First-principles data

Bi2Sn5O13 (P-1) was studied in r²SCAN+rVV10, where its density equals 7.28 g/cm³, its energy above competing phases equals 94 meV/atom and its cohesive energy equals 4.66 eV/atom.
LaCoGe (P4/nmm) was studied in r2SCAN, where its density equals 7.12 g/cm³, its energy above competing phases equals 33 meV/atom and its states at Fermi level equals 0.35 per eV per atom.
Within r2SCAN, K3VO4 (Pnma) is found to have a density of 2.77 g/cm³, an energy above competing phases of -149 meV/atom and a cohesive energy of 4.70 eV/atom.
Cd1 P2 S2 Ta3 (P-62m) was studied in r2SCAN, where its density equals 8.90 g/cm³, its energy above competing phases equals 16 meV/atom, its cohesive energy equals 5.68 eV/atom and its states at Fermi level equals 0.22 per eV per atom.
Within r²SCAN+rVV10, Al2 Cs1 Ga3 Se9 Te3 Zn4 (P1) is found to have a density of 5.01 g/cm³, an energy above competing phases of 10 meV/atom and a cohesive energy of 3.38 eV/atom.
Si2 Th1 Y1 (Cmcm) was studied in r2SCAN, where its density equals 6.82 g/cm³, its energy above competing phases equals -7 meV/atom, its cohesive energy equals 5.67 eV/atom and its states at Fermi level equals 0.61 per eV per atom.
Mg3 O5 V2 (C2/m) was studied in r²SCAN+U, where its density equals 4.39 g/cm³ and its energy above competing phases equals 7 meV/atom.
CuV2O6 (P-1) was studied in r²SCAN+U+rVV10, where its density equals 3.62 g/cm³ and its energy above competing phases equals 47 meV/atom.
B3 Li1 Na1 Si1 (P-3m1) was studied in r²SCAN+rVV10, where its density equals 1.81 g/cm³, its energy above competing phases equals 115 meV/atom and its cohesive energy equals 4.48 eV/atom.
Mo3 Re1 Si8 (Pmn21) was studied in r2SCAN, where its density equals 6.93 g/cm³, its energy above competing phases equals 23 meV/atom, its cohesive energy equals 5.57 eV/atom and its states at Fermi level equals 0.14 per eV per atom.
Within r2SCAN, Ca1 S10 Sc8 Si1 (P1) is found to have a density of 3.06 g/cm³, an energy above competing phases of 41 meV/atom, a cohesive energy of 5.50 eV/atom and a states at Fermi level of 0.24 per eV per atom.
Within r2SCAN, Ta1 W2 (P-3m1) is found to have a density of 18.45 g/cm³, an energy above competing phases of 34 meV/atom, a cohesive energy of 8.05 eV/atom and a states at Fermi level of 0.40 per eV per atom.
Within r²SCAN+rVV10, ZrTe2 (P63mc) is found to have a density of 6.06 g/cm³, an energy above competing phases of 9 meV/atom, a cohesive energy of 4.71 eV/atom and a states at Fermi level of 0.22 per eV per atom. Experimentally, ZrTe2 (P-3m1) has a density of 6.38 g/cm³ and a cohesive energy of 4.58 eV per atom (heats of formation).
Within r²SCAN+rVV10, Cs2CdHfS4 (Fddd) is found to have a density of 4.31 g/cm³, an energy above competing phases of 76 meV/atom and a cohesive energy of 4.19 eV/atom.
Nb2 O8 Sr3 (R-3m) was studied in r²SCAN+rVV10, where its density equals 4.77 g/cm³, its energy above competing phases equals 79 meV/atom and its cohesive energy equals 6.42 eV/atom.
silicon(IV) selenide (P42/nmc) was studied in r2SCAN, where its density equals 4.01 g/cm³, its energy above competing phases equals 73 meV/atom and its cohesive energy equals 3.69 eV/atom. As measured, SiSe2 (phase not stated) has a density of 3.665 g/cm³ and a cohesive energy of 3.61 eV per atom (heats of formation).